compound & space group & system & method & remark & result & experiment \\
\hline
SnSb₄Se₄ & P3̄m1 & - & r2SCAN+rVV10 & - & specific surface energy of the easiest face in its most favourable termination 0.20 J m⁻²; work function Φ for the most stable facet and termination 4.87 eV & - \\
Ti2Ge & P63/mmc & (11-20) surface & r²SCAN & - & E_vac − EF 4.19 eV & - \\
Sr₂Pt₇AlP₃(001) & I4̄m2 & - & the study of adsorption in HSE06+D4 (starting from r2SCAN's structures) & - & E_ads of CO (HSE06+D4) -1.66 eV & - \\
TiPd₃Al & Cmcm & - & r²SCAN & - & net magnetic moment μ 0.00 μB per atom & - \\
Sr6La2Bi3Sb3 & C2 & - & r²SCAN & - & shear elastic modulus 23 GPa; E 58 GPa & - \\
CaAcIn(112̄3) & P6₃/mmc & - & GGA-PBEsol & - & surface energy 0.90 J m⁻² & - \\
Zn₇Be₈PdS₁₆ & P1 & - & r²SCAN & - & crystallographic density Dx 3.50 g/cc; energy above the convex hull of competing phases 100 meV atom⁻¹; E_coh 3.83 eV per atom & - \\
In₁₅BSb₁₆(010) & Cm & - & r2SCAN+rVV10 & - & surface energy 0.49 J m⁻² & - \\
Ru63Rh & Fmm2 & - & r²SCAN & - & crystallographic density Dx 12.44 g/cc; energy above the convex hull of competing phases 2 meV atom⁻¹; E_coh 6.28 eV per atom; N(EF) 0.73 per eV per atom & - \\
AgCuSe2 & P42/ncm & neutral Ag vacancy & r²SCAN & - & net magnetic moment of the vacancy supercell relative to the pristine supercell 0.00 μB & - \\
MoSeS & P3̄m1 & niobium atom occupying a molybdenum lattice site (Nb_Mo) & the study of a defect (r2SCAN+rVV10, against HSE06's band edges) & - & defect formation energy for a midgap Fermi level, minimized over the allowed atomic chemical potentials -0.37 eV & - \\
LaPdIn & P6̄2m & - & r²SCAN & - & crystallographic density Dx 8.23 g/cc; energy above the convex hull of competing phases -45 meV atom⁻¹; E_coh 4.36 eV per atom; N(EF) 0.91 per eV per atom & - \\
Mg₂Ni₄C & I4₁/amd & - & r²SCAN & - & computed band gap 0.00 eV & - \\
Ti4TaC4 & I4/m & - & r²SCAN & - & volume 11.4 Å³ per atom & - \\
AuTa₁₁N₁₂ & R32 & - & r²SCAN & - & shear elastic modulus 205 GPa; E 510 GPa & - \\
Ca2Ge3O8 & C2/m & - & G0W0 with the Bethe-Salpeter equation (from r2SCAN) & estimated for the indirect exciton, with the direct one at 5.72 eV & computed Eg^opt (G0W0+BSE) 5.39 eV & - \\
Hf₃Te₄(101̄0) & P6₃/m & - & r²SCAN & - & adsorption energy E_ads of H at the r2SCAN level -1.49 eV & - \\
NaGeP(101̄0) & P6₃mc & - & r2SCAN+rVV10 & - & surface energy 0.81 J m⁻² & - \\
monoclinic WO₂ & P2₁/c & - & r²SCAN & - & crystallographic density Dx 10.77 g/cc; E_coh 6.64 eV per atom; N(EF) 0.129 per eV per atom & density = 11 g/cm³, cohesive energy = 6.71 eV per atom (heats of formation) \\
Ba₂Pd₁₂Bi₇ & P3̄ & - & r2SCAN+rVV10 & - & volume 21.8 Å³ per atom & - \\
InCrO₃ & R3c & - & HSE & - & computed band gap 3.55 eV & - \\
ZrCoGa2 & I4mm & (110) surface & RPBE & - & ΔE_ads of undissociated N₂ at the RPBE level -0.53 eV & - \\
orthorhombic perovskite ZnGeO₃ & - & indium atom occupying a germanium lattice site (In_Ge) & r2SCAN, against HSE06's band edges & - & acceptor ionization energy 0.76 eV; trap depth of the deepest defect level, relative to the nearest band edge 0.76 eV & - \\
Fe₇Co₄Ga(001) & P1̄ & - & BEEF-vdW, on RPBE's structures & - & H adsorption energy (BEEF-vdW) -0.47 eV; Cl adsorption energy (BEEF-vdW) -1.54 eV; hydrogen adsorption energy minus chlorine adsorption energy with the BEEF-vdW functional 1.08 eV & - \\